(112)-oriented AlHf4P surface (I422) by r²SCAN+rVV10 -> work function 3.8 eV
(110)-oriented AlAgMg2 surface (Fm-3m) by r2SCAN -> work function 4.0 eV
(101)-oriented MnZrGe surface (Pnma) by r2SCAN -> work function 3.6 eV
(112)-oriented Ga2ZnSc3 surface (Cmcm) by r2SCAN -> work function 3.5 eV
(10-12)-oriented Ga2Y surface (P6/mmm) by r2SCAN -> work function 3.5 eV
(021)-oriented Au2CaSi surface (Cmcm) by r2SCAN -> work function 3.3 eV
(201)-oriented L10 silver antimony telluride surface by RPBE -> work function 4.6 eV
ZrTi2N (P63/mmc), (10-12) surface by r2SCAN -> work function 3.7 eV
(20-1)-oriented Nb5Sr4O15 surface (C2/m) by r²SCAN+rVV10 -> work function 3.2 eV
Nb6PtCu (Pm-3), (210) surface by r2SCAN -> work function 4.0 eV
W2MnB2 (P4/mbm), (100) surface by r2SCAN -> work function 4.3 eV
Y2IrAl8 (P4/mmm), (112) surface by r2SCAN -> work function 4.1 eV
(131)-oriented Ga2NiGd surface (Cmmm) by r2SCAN -> work function 3.9 eV
Zr5TiN6 (P63/mcm), (21-30) surface by r2SCAN -> work function 3.0 eV
(31-1)-oriented Co13Fe2 surface (C2/m) by r2SCAN -> work function 4.3 eV
Ni3RhSi8 (Pm-3m), (111) surface, no spin by r2SCAN -> work function 4.8 eV